{"formula": "B4 MgSe", "xc": "PET-OMat-S (machine-learned potential)", "formation energy from the elements [eV atom⁻¹]": -1.26, "expt.": "MgSe (phase not stated): formation enthalpy = -65.2 kcal/mol (298 K)"}
{"formula": "Cu2PBr", "sg": "P-6m2", "xc": "GGA-PBE", "remark": "doubtful: it includes the strain energy of another functional's geometry", "formation energy from the elements [eV atom⁻¹]": 0.13}